{"formula": "CaAuGa", "sg": "Pnma", "xc": "r2SCAN", "formation enthalpy [eV per atom]": -0.8}
{"formula": "La2Mg", "sg": "I4/mmm", "xc": "r2SCAN", "atomic volume [Å³ per atom]": 34}
{"formula": "LaNiSb", "sg": "P6_3/mmc", "case": "compare: mixture", "xc": "LDA", "V0 (LDA) [Å³ per atom]": 22.36, "E_form calculated within the LDA [eV per atom]": -0.887}
{"formula": "BiOBr", "sg": "Cmcm", "xc": "HSE06+D3", "theoretical minimum direct band gap [eV]": 3.60, "ρ_calc [g cm⁻³]": 7.75, "experiment": "BiOBr (P4/nmm): smallest direct gap = 3.0 eV (293 K, optical absorption); BiOBr (tetragonal, P4/nmm): density = 8.08 g/cm³ (298 K)"}
{"formula": "BiSI", "sg": "P3m1", "xc": "r²SCAN+rVV10", "low-frequency dielectric constant": 27}
{"formula": "Cd2P3Cl", "sg": "C2/c", "xc": "HSE06", "formation enthalpy [eV per atom]": -0.5}
{"formula": "B19 MoIr", "sg": "Pmma", "xc": "r2SCAN", "ρ_calc [g cm⁻³]": 16.24, "decomposition energy ΔEd (compound minus competing phases) [meV per atom]": -69, "E_coh per atom [eV per atom]": 6.72, "DOS(EF) [per eV per atom]": 0.65}
{"formula": "LiSiS", "sg": "P-3m1", "xc": "a calculation of masses (PBEsol's bands fitted to HSE06's, without spin-orbit coupling)", "electron complexity factor (HSE06)": 2.3, "electron density-of-states effective mass (HSE06) [m_e]": 0.41, "HSE06 electron effective mass along the lightest direction [m_e]": 0.16, "HSE06 conduction-band effective mass in the heavy-mass direction [m_e]": 3.09, "minimum same-k energy spacing from the lowest conduction band to the next near the conduction band minimum in HSE06 [eV]": 1.13, "assured electron complexity factor (HSE06)": 2.3}